With r²SCAN, we obtain for MgHfZr in P4/nmm, #129 a bulk modulus of 72 GPa.
Calculations on rhombohedral Ca3SiO5 with r²SCAN yield a calculated minimum direct band gap of 3.84 eV.